Simulation summary

At the r2SCAN+rVV10 level, CdIn₂SnSb₄ (I4̄2m) shows a calculated band gap of 0.00 eV.

At the DFT-HSE06 level, K8MgSc6GeS16 (P2/m) shows a calculated band gap of 1.83 eV.

According to r2SCAN+rVV10, MoSbO₅ (Pc) has a calculated band gap of 1.52 eV.

According to DFT-r2SCAN, HfCrAs (P6̄2m) has a formation energy of -0.64 eV per atom.

According to DFT-r2SCAN, Ti₅TaB₉ (Cmcm) has a formation energy of -1.03 eV per atom.

At the DFT-HSE06 level, Sr₂As₃O₉I (P3̄) shows a calculated least direct gap of 3.84 eV.

At the DFT-r2SCAN level, K₂LiRhH₆ (Fm3̄m) shows a mass that the first step gives off as H2 of 2.74 %.

According to DFT-r2SCAN, Sc₂GeS₃ (P3̄m1) has a density of 3.85 g/cm³, an energy above competing phases of 437 meV/atom, a cohesive energy of 4.85 eV/atom and a states at Fermi level of 0.32 per eV per atom.

At the DFT-r2SCAN level, the (10-17) surface of Ba3LaGaIr2O12 (R3m) (remark: perhaps lowered by a distortion) shows a surface energy of 0.93 J/m².

At the r2SCAN+rVV10 level, MgMn₂Rh₂P₄ (P2₁/m) shows a volume of 14.5 Å³ per atom.

According to r2SCAN+U+rVV10, CuCoO(AsO₄) (P1̄) has a density of 4.86 g/cm³ and an energy above competing phases of 123 meV/atom.

At the r2SCAN+rVV10 level, ordered Ba₀.₂₅Sr₀.₇₅AgBi (P2/m) shows a net magnetic moment of 0.00 μB per atom.